Computed values

Task: estimate the HSE result for a Si vacancy near the SiO2 interface with fully relaxed (001)-oriented Si0.5Ge0.5 (z = 8.9 Å into Si0.5Ge0.5, with z = 0 at interface 2, site surrounded by 2 Ge and 2 Si nearest neighbours) (remark: one site in one model; one charge is only metastable; a nearby site is lower; a lower state of another sort isn't counted; this method missed its lab check).
Answer: ε(-2/-3) − E_VBM, Si0.5Ge0.5 1.04 eV, Ec − E(-2/-3), Si0.5Ge0.5 -0.12 eV, thermodynamic transition level ε(-2/-3) relative to the valence band maximum of amorphous SiO2 5.29 eV, trap level (-2/-3) below EC of a-SiO2 2.18 eV, ε(-3/-4) − E_VBM, Si0.5Ge0.5 1.30 eV and Ec − E(-3/-4), Si0.5Ge0.5 -0.38 eV